Computed values

* chalcopyrite-type ZnSiP2, point defect Si_Zn: HSE06 hybrid DFT charge-state transition level (2+/1+) referenced to the VBM 1.36 eV, charge-state transition level (2+/1+) under the CBM 0.63 eV, charge-state transition level (1+/0) referenced to the VBM 1.86 eV, charge-state transition level (1+/0) under the CBM 0.13 eV